Calculated properties

N_i⁰ in TiW3N4 (titanium tungsten nitride) [No. 44] (32-atom simulation cell) was studied in r2SCAN+SOC, where its mean density of states in a window of roughly ±0.4 eV centred on E_F equals 0.334 states/eV per atom.
Within HISS, the (100) surface of TiIrCoGe [I-4m2] (5.8 Å film) (remark: doubtful) is found to have a work function Φ of 4.22 eV.
Within optPBE-vdW, Ba substituting for Sr (site 2 of 2) in Sr3BiO6 [R-3] (8.33% Ba) is found to have a mean density of states in a window of roughly ±0.4 eV centred on E_F of 1.132 states/eV per atom.
A (001) slab of Zr-In compound Zr2In [No. 12] (13.8-Å-thick slab) was studied in hybrid DFT (HSE06), where its work function Φ equals 3.56 eV.
Zr_Hf in MgV2HfO6 (magnesium vanadium hafnium oxide) [No. 146] (substitution level 1/4) was studied in DFT (r2SCAN), where its calculated largest energy gap near the Fermi level equals 0.353 eV and its calculated E_gap (HOMO-LUMO) equals 0.086 eV.
V_Si⁰ in MnFeSi2 (manganese iron silicide) [No. 123] (relative to the pure elements, supercell of 32 atoms) was studied in PET-OMat-S (machine-learned potential), where its E_f equals 2.21 eV.
Within r2SCAN+SOC, In substituting for Ge in LaIr2SnGe [P4/nmm] (1 in 8) is found to have a mean density of states in a window of roughly ±0.4 eV centred on E_F of 0.535 states/eV per atom.
Within MS-PBEl, a nanosheet of MnRhCl6 (manganese rhodium chloride) [No. 5] (1 ML) is found to have a calculated E_g of 0.58 eV.
Within SOGGA, Sn_i⁰ in ordered BaMg2Sn1.5Ge0.5 [No. 115] (30-atom simulation cell) is found to have a mean density of states in a window of roughly ±0.4 eV centred on E_F of 0.262 states/eV per atom.
Within DFT (PBEsol), V_Hg⁰ in Tl2HgSiTe4 [No. 121] (32-atom simulation cell) (remark: doubtful: the moment doesn't fit the electron count, so bands are partly filled on this k-mesh) is found to have a net μ_spin per cell of 0.802 Bohr magnetons and a largest local spin magnetic moment μ_spin of 0.066 Bohr magnetons.
Within SevenNet-l3i5 (machine-learned potential), Ba3Mg3Au6ZnCd2 [No. 5] is found to have an arithmetic mean of the Voigt and Reuss shear moduli of 11.78 GPa, an E_VRH of 32.42 GPa, a highest zone-center phonon frequency of the computed cell of 227.0 cm⁻¹, an energy of mixing ΔE_mix (reference states: BaMgAu2Zn and BaMgAu2Cd, both in space group C2) of 4.442 meV per atom, a Poisson's ratio from the Hill-averaged bulk and shear moduli of 0.376 and a longitudinal sound velocity v_l (polycrystalline) of 2.668 km s⁻¹.
P_S in LiAuS2 (lithium gold sulfide) [No. 12] (dopant: P, 12.5%) was studied in DFT (r2SCAN), where its net μ_spin per cell equals 1 Bohr magnetons and its largest local spin magnetic moment μ_spin equals 0.344 Bohr magnetons.
Within DFT (PBEsol), a (010) slab of Tl3Cd2I7 (thallium cadmium iodide) [No. 55] (22.1-Å-thick slab) is found to have a ⟨d_NN⟩ of 3.002 Å, a film thickness measured between the outermost atomic centers of 20.51 Å and a shortest nearest-neighbor distance of 2.742 Å.
Within optPBE-vdW, a neutral Cu interstitial in ScMnF5 [C2/c] (28-atom cell, from the pure elements) (remark: doubtful: it includes the strain energy of another functional's geometry) is found to have an E_f of 2.74 eV.
MnFe4 [Fmmm] was studied in DFT (r2SCAN), where its net spin moment equals 2.85 μB per atom.
Within PET-OMAD-S (machine-learned potential), HfTe3Se [No. 40] is found to have a ΔH_f of -0.62 eV atom⁻¹.
The (010) surface of Sc2NiAs [Amm2] (7.3 Å film) was studied in BEEF-vdW, where its mean density of states in a window of roughly ±0.2 eV centred on E_F equals 0.795 states/eV per atom.
W_As⁰ (8-fold site) in WAs2 (tungsten diarsenide) [No. 12] (36-atom supercell, As-rich conditions) was studied in SevenNet-l3i5 (machine-learned potential), where its E_f equals 2.04 eV.
Within DFT (r2SCAN), a neutral Ta-on-W antisite in Ta2WTiC4 [Cmmm] (32-atom cell, from the pure elements) is found to have an E_f of -1.73 eV.
BaAl2Te4 [P4/nbm] was studied in hybrid DFT (HSE06), where its calculated E_g^dir equals 2.330 eV.
Within DFT (PBEsol), CoCu3Al4 [P4/mmm] is found to have a lowest Γ-point phonon frequency excluding acoustic modes (imaginary reported as negative) of 97.94 cm⁻¹.
Within hybrid DFT (HSE06), Te_Ca in CaAl2O4 (calcium monoaluminate) [No. 11] (substitution level 1/4) is found to have an a of 5.583 Å, a b-axis length of 3.775 Å, a cell length c of 7.218 Å and a relative change in volume per atom of 3.360 %.
Within DFT (PBEsol), a (110) slab of Mg-Ti-Au-Ag compound MgTiAuAg [No. 216] (11.4-Å-thick slab) is found to have a work function Φ of 4.12 eV.
Within MACE-MPA-0 (machine-learned potential), a (100) slab of SrRuAgP (strontium ruthenium silver phosphide) [No. 129] (6.0-Å-thick slab) is found to have a surface energy γ of 0.93 J/m2.
Mn_Mg in Mg-Sn compound MgSn2 [No. 155] (substitution level 1/8) was studied in DFT (PBEsol), where its substitution energy E_sub equals 1.30 eV.
Within hybrid DFT (HSE06), a (101) surface slab of PtAl4Ge (platinum aluminum germanide) (slab thickness of about 14 Å, indexed in the ordered cell, Al atoms nearest the surface replaced with In) is found to have a work function Φ of 4.06 eV.
Within DFT (PBEsol), CoPtO3 [Cmmm] is found to have a mean density of states in a window of roughly ±0.4 eV centred on E_F of 0.525 states/eV per atom, a degree of spin polarisation around E_F of -62.90 % and a largest local spin magnetic moment μ_spin of 2.388 Bohr magnetons.
As substituting for Se (site 1 of 2) in Cd4SSe3 [Pmn21] (1 in 12) was studied in hybrid DFT (HSE06), where its calculated largest energy gap near the Fermi level equals 1.361 eV and its calculated E_gap (HOMO-LUMO) equals 0.000 eV.
Within TM, Mo_Al in Al2O3 (aluminium oxide) [No. 60] (dopant: Mo, 6.25%) (remark: doubtful: differences from other cells or methods may come from unequal k-meshes, smearings or other settings) is found to have a largest local spin magnetic moment μ_spin of 0.829 Bohr magnetons.
Within DFT (PBEsol), P substituting for N in In4NAs3 [P-4m2] (1 in 4) is found to have a substitution energy E_sub of -1.49 eV.
Co3NiAl3 [R3m] was studied in PBEsol+DMFT, where its largest long-lived d-shell local moment in the paramagnetic state equals 0.682 Bohr magnetons and its largest equal-time local magnetic moment of any d shell equals 1.536 Bohr magnetons.
Within hybrid DFT (HSE06), a (11-20) slab of BeHfSi (beryllium hafnium silicide) [No. 194] (5.5-Å-thick slab) is found to have a calculated E_g of 0.00 eV.